Simulation summary

Compound & Symmetry & System & Theory & Remark & Result \\
\hline
perovskite SrTiO3 with 2 Na for Sr and 1 O vacancy in 8 formula units & - & lowest arrangement found, stress-free, space group P1, pseudocubic axes a ≤ b ≤ c, single domain at 0 K and fixed strain & r2SCAN+rVV10 with PBEsol's Born charges and ε∞ & this method missed its lab check; seems to include a switch that may be irreversible; the cell is polar, so this may be a frozen ferroelectric's response; its symmetry isn't settled; its force constants are noisier than usual; omits the quantum motion that keeps real SrTiO3 non-polar & polarization induced by 1 MV/cm (along a, in the softer sense) 18.76 μC/cm²; energy density stored at 1 MV/cm (along a, in the softer sense) 5.56 J/cm³ \\
MoS2 & - & recoiling S atom, 2H polytype, bonded to 3 Mo, 150-atom cell at 0 K, at r2SCAN+rVV10's lattice, kicked along [0.7 0.3 -1 0.48], 31° from pointing at a bonded neighbour, on a line that passes 0.8 Å from the S atom 4.4 Å ahead, one trajectory after a recoil of 51.4 eV & r2SCAN molecular dynamics & - & time of the highest potential energy 75.7 fs; distance of the struck atom from its site (at the highest potential energy) 6.03 Å; closest Mo-Mo approach in the cell 2.15 Å; closest Mo-S approach in the cell 1.52 Å; closest S-S approach in the cell 1.63 Å \\
interstitial N at the coincidence interface of Si-terminated CoSi2(111) with N-terminated wurtzite AlN(000-1) & - & one solute atom per 1.10 nm², matched at 9:13 surface cells, rotated by 13.9°, AlN strained by 0.7% and 0.7% & RPBE & the same calculation in r2SCAN missed its lab check; an idealized interface, with no sites tried inside the AlN; the conductor would break within itself first; includes a transfer of charge that parted faces wouldn't have & Rice-Wang change in the work of separation per solute atom (negative if embrittling) (solute on the AlN fracture surface) -0.04 eV \\
amorphous Al₂O₃ sandwiched between two Ru(0001) electrodes & - & Ru atom (bonded to 9 Ru at 2.55 to 2.76 Å; in the electrode's outer plane) in a stack & r2SCAN ΔSCF & atoms' shifts narrowly missed their lab check; one small model of the interface; the stack has a lower, rebuilt form & difference of the Ru 3d binding energy from that of gaseous RuO4 (the solid's counted from the Fermi level, and the gas's from the vacuum level) -15.56 eV; core-level Ru 3d binding-energy shift (relative to the mean line inside the electrode) -0.43 eV \\
TiAlN2 & I41/amd & interstitial He, most stable site, He taken from He gas & RPBE on rescaled r2SCAN geometries & not checked against measurements & solution energy (without zero-point energy) 5.17 eV; solution energy (with zero-point energy from r2SCAN) 5.33 eV \\
3C-SiC & - & substitutional oxygen on the carbon site, spin state with total moment 0 μB for defect charge +2 and 1 μB for defect charge +1 & DD-r2SCAN & such values missed their lab check & emission width at 0 K (electron capture at charge +2) 0.27 eV; emission width at 0 K (hole capture at charge +1) 0.27 eV \\
(100) face of MgO with no preadsorbed species & - & etch step SOCl2(g) → Cl (on 1 Mg) + SOCl (on 2 Mg and 1 O), with the surface's Mg-O parted (SOCl2 breaking its S-Cl bond), lateral cell size: 1.41 nm² & r2SCAN+rVV10 & not checked against measurements; a lower path may exist & activation barrier (from the adsorbed state) 0.72 eV; transition-state energy (relative to the separated reactants) -0.07 eV; reverse barrier 1.39 eV; overall barrier (largest rise from any state to a later one) 0.72 eV \\
2H-MoS₂ (P63/mmc) substitutionally doped with phosphorus to 5.8×10²⁰ cm⁻³ (1.56% of the sulfur sites) & - & non-SOC calculation, bulk layered phase, ordered array of charge-neutral dopants, undoped lattice constants from r2SCAN+rVV10 & TASK on r2SCAN+rVV10 geometries & not checked against measurements & shift of the valence band edge on doping (aligned at the host's cores) 0.077 eV; spectral weight kept by the valence band edge 95 %; share of the valence band edge on P 2.6 %; shift of the conduction band edge on doping (aligned at the host's cores) 0.015 eV; spectral weight kept by the conduction band edge 97 %; share of the conduction band edge on P 0.2 % \\
Ir(acac)3* → Ir(acac)2* + acac* on CH₃-modified Ir(211) (CH₃ coverage 5.5 nm⁻²) & - & 1.82 nm² cell, acac: acetylacetonate & harmonic transition-state theory on r2SCAN+rVV10//rev-vdW-DF2 & the same calculation in rev-vdW-DF2 missed its lab check on clean surfaces' barriers; may be too fast, as any rise to the separated fragments isn't counted & log10 of the forward rate constant in s⁻¹ (200 °C) -13.0; log10 of the forward rate constant in s⁻¹ (300 °C) -8.5; log10 of the forward rate constant in s⁻¹ (400 °C) -5.3; log10 of the reaction probability per collision from the gas (300 °C, if the layer doesn't block it) -16.2 \\
interstitial Ge atom in Si-rich hydrogenated amorphous silicon nitride (a-SiN:H) containing 13 at.% H & - & cell average, taking the minimum-energy configuration from each cell & r2SCAN & not checked against measurements; the glass is a bond-switching model; a charge between them is left out, as it didn't stay on the guest; inside a band & transition level above valence band (+4/+2) -0.69 eV \\
prereaction complex for the ligand exchange InH₂(CH₃)(g) + BH₃(g) → InH₃(g) + BH₂CH₃(g) & - & S = 0 & ωB97X-D3(BJ) & - & In-C distance (bond that the reaction breaks) 2.12 Å; In-C Mayer bond order (bond that the reaction breaks) 1.08; B-H distance (bond that the reaction breaks) 1.28 Å; B-H Mayer bond order (bond that the reaction breaks) 0.63; In-H distance (bond that the reaction forms) 1.98 Å; In-H Mayer bond order (bond that the reaction forms) 0.32 \\
single Cr atom on suspended 1H-MoS₂ monolayer with a nearest opposite-face pair of S vacancies at 4% biaxial tension & - & - & rev-vdW-DF2 on r2SCAN+rVV10 geometries & the same calculation in r2SCAN+rVV10 missed its lab check & binding energy (at its deepest site, against the free atom, positive if bound) 3.01 eV; energy relative to the free atom (at the transition state for passing through) -1.56 eV; energy relative to an adatom on the pristine sheet (at its deepest site) -1.22 eV; energy relative to an adatom on the pristine sheet (at the transition state for passing through) 0.22 eV \\